DFT results

With HSE, we obtain for the (10-10) surface of MgYRh [P-62m] (12.5 Å film) a work function of 2.97 eV. With GGA-PBEsol, we obtain for a (001) film of BaRhIn2 (about 8 Å thick, with Mg for the outermost In) a work function of 3.30 eV. With BEEF-vdW, we obtain for a neutral Ge vacancy in TaVGe [P4/nmm] (24-atom cell, from the pure elements) (remark: doubtful: it includes the strain energy of another functional's geometry) a formation energy of 2.84 eV. With r²SCAN, we obtain for a neutral Pd vacancy (site 3 of 3) in RhPd3Ge4 [Pm] (32-atom cell) (remark: doubtful: the result may have an error that comes from the set-up or the analysis) a mean outward shift of the defect site's first shell of neighbours of -0.053 Å. Calculations on U2PN2 (11-20) [P-3m1] (3.7 Å film) with GGA-PBEsol yield a magnetic moment of 0.60 μB/atom. Calculations on KHI2 [I4/mcm] with evGW@r²SCAN yield a calculated band gap of 6.54 eV. Calculations on W5Cr (110) [C2/m] (8.9 Å film) with MS-B86bl yield a density of states within about 0.2 eV of the Fermi level of 0.754 states/eV per atom. With GGA-PBEsol, we obtain for a (10-10) film of ScRuIn (about 11 Å thick (on the ordered crystal's own axes)) a density of states within about 0.2 eV of the Fermi level of 0.722 states/eV per atom. With HSE, we obtain for a neutral Ti vacancy in Ti2Pd5 [P-1] (28-atom cell) a density of states within about 0.4 eV of the Fermi level of 0.512 states/eV per atom. With DFT-LDA, we obtain for Ge2STe (010) [P21/m] (8.0 Å film) a calculated band gap of 0.65 eV. Calculations on the (10-10) surface of FeGa2Al6 [P-62m] (12.1 Å film) with r²SCAN yield a magnetic moment of 0.14 μB/atom. Calculations on ScZrSnC [P-6m2] with GGA-PBEsol (remark: without LO-TO splitting) yield a highest zone-center phonon of 535 cm-1.